{"compound": "α-Al₂O₃", "system": "Al-site Ir, charge +2, spin 1, about C1 symmetry, nucleus: O with 3 Al at 1.91 to 2.12 Å and 1 Ir at 1.96 Å, 1.96 Å from the atom with the most spin", "method": "r²SCAN on HSE06 geometries", "remark": "in a test radical the isotropic part was over 25% off the all-electron value", "isotropic ¹⁷O hyperfine coupling a [MHz]": -6.00, "axial ¹⁷O hyperfine coupling b (A∥ = a + 2b) [MHz]": -6.44}
{"compound": "Al(CH3)2Cl adsorbed on Al-terminated γ-TiAl(110) precovered with 3.7 CH3CH(CH3)O per nm²", "system": "periodic surface cell of 1.37 square nanometres", "method": "RPBE//rev-vdW-DF2", "remark": "the same calculation in rev-vdW-DF2 missed its lab check on clean surfaces; an adsorbed state may be short-lived; the search may have missed a lower arrangement of the layer", "adsorption energy (negative if bound) [eV]": 0.42}
{"compound": "(001)-oriented polar orthorhombic ZrO₂ (space group Pca2_1) between short-circuited (110)-oriented chromium electrodes", "system": "8 cation monolayers, bcc chromium epitaxially strained to the film, atomically sharp interfaces, single domain, P measured from cubic fluorite", "method": "r²SCAN+rVV10", "remark": "not checked against measurements", "out-of-plane zero-field polarization of the structure in the film's middle (counted from cubic fluorite) [μC/cm²]": 51.5, "electric displacement field in the film's middle [μC/cm²]": 51.0, "out-of-plane strain in the film's middle (relative to the bulk at the same in-plane lattice) [%]": -0.1, "mean out-of-plane polar cation-anion offset in the bulk [Å]": 0.29}
{"compound": "one H2 molecule on free-standing graphene with a trivacancy", "method": "r²SCAN+rVV10", "remark": "r2SCAN+rVV10 missed its lab check on the few such cases measured; bonds of the sheet break open; one such state, which may not be the lowest", "energy relative to the free gas (dissociated and chemisorbed) [eV]": -3.36}
{"compound": "F-43m GaP containing 7.7×10²⁰ cm⁻³ of Ge_P defects (3.12% of P sites)", "system": "periodically doped with neutral impurities, r2SCAN cell parameters from before doping, excluding SOC", "method": "DFT (r2SCAN)", "remark": "not checked against measurements", "number of free holes per dopant": 1}
{"compound": "the reaction CH2C(CH2)NH* → CH2C(CH2)N* + H* on Al/Cu-terminated η2-CuAl(001) (axes b < c < a)", "method": "harmonic transition-state theory on rev-vdW-DF2", "remark": "this method missed its lab check on barriers", "log10 of the forward rate constant in s⁻¹ (200 °C)": -2.7, "log10 of the forward rate constant in s⁻¹ (300 °C)": 0.2, "log10 of the forward rate constant in s⁻¹ (400 °C)": 2.2, "log10 of the backward rate constant in s⁻¹ (300 °C, per site at unit coverages)": 2.2}
{"compound": "pristine Mo(110)", "system": "band of the bend of CH bonded to two C and Mo (mixed with the C-C stretch of CH bonded to two C and Mo; the highest in wavenumber of 6 such; one mode per cell) at the reacting site after the step aniline → NHPh* + H* (aniline dissociates at a bond to H), slab model with a cell area of 1.1 nm²", "method": "rev-vdW-DF2", "remark": "not checked against measurements; the product may have lower forms", "infrared intensity (per cell, field normal to the surface) [km/mol]": 0.0}
{"compound": "B1 PbS", "system": "interstitial W", "method": "DD-RSH-CAM", "remark": "a lower state may be missing; spin-orbit coupling matters here, and is left out; less sure for a partly filled d or f shell; this method missed its lab check", "transition level above valence band (+4/+3) [eV]": 0.55, "transition level below conduction band (+4/+3) [eV]": 0.04}
{"compound": "(111)-oriented polar orthorhombic ZrO₂ (space group Pca2_1) between short-circuited (0001)-oriented ruthenium electrodes", "system": "6 cation planes thick, hcp Ru strained to fit the film, abrupt single-domain model, polarization counted from cubic fluorite, with 1/2 O added and 1/2 H added for each outermost cation at its top interface, polarized toward the top interface", "method": "RPBE on r²SCAN+rVV10 geometries", "remark": "not checked against measurements; includes any change in the interface's reconstruction", "energy change from the stoichiometric interface (relative to O2 and H2 at 0 K, uncorrected) [eV per OH added]": -2.47}
{"compound": "polar orthorhombic (Pca21) ZrO2 with Be on 3.12% of the cation sites and compensating vacancies on 1.56% of the O sites", "system": "(111) film at 0% biaxial strain, one quasi-random Zr31BeO63 cell, uniform polarization reversal with oxygen crossing the cation planes, through Pbcm", "method": "DFT-PBEsol", "remark": "not checked against measurements", "switching barrier [meV per formula unit]": 143.2, "energy of the reversed state relative to the start, with the dopants left in place [meV per formula unit]": 11.3, "spontaneous polarization (half the charge switched along c) [μC/cm²]": 70.5}
{"compound": "beta-Ga₂O₃", "system": "S–Li complex (S_{O}–Li_{Ga}), charge +2, on the Ga site with 6 O at 1.94 to 2.07 Å and the O site with 4 Ga at 1.87 to 2.07 Å, atom: O with 1 S at 1.60 Å and 1 Ga at 1.92 Å, 1.6 Å from the defect", "method": "r²SCAN ΔSCF", "remark": "such values missed their lab check", "core-level O 1s binding-energy shift (relative to the same site in the perfect crystal) [eV]": 2.57, "core-level O 1s binding-energy shift (relative to the mean over O's sites in the perfect crystal) [eV]": 2.34, "initial-state part of the O 1s shift (relative to the same site in the perfect crystal) [eV]": 2.55, "final-state (screening) part of the O 1s shift (relative to the same site in the perfect crystal) [eV]": 0.02}
{"compound": "gas-phase ion-pair formation e⁻ + MnCp(CO)(N2) → Mn(CO)(N2)⁺ + Cp⁻ + e⁻", "method": "PBE0-D3(BJ)//ωB97X-D3(BJ)", "remark": "not checked against measurements; a ground state's spin is unsure", "thermochemical threshold energy at 0 K [eV]": 7.91}
{"compound": "reaction TaBr₅* + H* → TaBr₄* + HBr* on Si-terminated TaSi₂(101̄2) precovered with 13.8 H per nm²", "system": "periodic surface cell of 1.53 square nanometres", "method": "optB88-vdW//rev-vdW-DF2", "remark": "the same calculation in rev-vdW-DF2 missed its lab check on clean surfaces' barriers; the barrier may be too high, as the path starts above the reactants' lowest state; the layer rearranges into a higher form than its reference, and a lower one may exist; it binds differently on the clean surface", "energy of the transition state less that on the clean surface, both relative to the gas [eV]": 1.35}
{"compound": "reaction Ti(CH3)2Cp2(g) + 18 SiH2Cl2(g) → TiSi2(s) + 16 SiCl2(g) + 12 CH4(g) + 4 HCl(g)", "method": "r²SCAN+rVV10//rev-vdW-DF2", "remark": "this method missed its lab check, putting depositions too far uphill", "electronic reaction energy [eV]": 16.54, "reaction free energy with each gas at 1 bar (200 °C) [eV]": 8.16, "reaction free energy with each gas at 1 bar (300 °C) [eV]": 6.22, "reaction free energy with each gas at 1 bar (400 °C) [eV]": 4.32}
{"compound": "bixbyite In2O3", "space_group": "Ia-3", "system": "Al on In's site next to N on O's site, charge 0, spin 1/2, on the In site with 6 O at a mean 2.18 Å, about C1 symmetry, nucleus: N with 1 Al at 2.01 Å and 3 In at 2.16 to 2.47 Å, part of the defect and with the most spin", "method": "hybrid DFT (HSE06)", "principal ¹⁴N hyperfine value (smallest in size) [MHz]": -13.4, "principal ¹⁴N hyperfine value (middle in size) [MHz]": -14.1, "principal ¹⁴N hyperfine value (largest in size) [MHz]": 94.7, "core-polarization part of the isotropic ¹⁴N hyperfine coupling [MHz]": -37.5}
{"compound": "HfO₂ in the polar orthorhombic Pca2_1 structure with La replacing 12.5% and Si replacing 6.25% of the cations, charge-balanced by vacancies on 3.12% of the O sites", "system": "stress-free, one Hf₂₆La₄Si₂O₆₂ SQS, most favourable unconstrained ferroelectric reversal path identified in a cell of 32 f.u.", "method": "r²SCAN+rVV10", "volume per cation site (at the transition state) [Å³]": 34.45, "computed band gap (at the transition state) [eV]": 4.31}